formula; space group; system; method; remark; formation energy per atom [eV atom⁻¹]
InGaSbBi; R3m, No. 160; m/n superlattice, m = 1, n = 1; PBE+D3; doubtful: it includes the strain energy of another functional's geometry; -0.02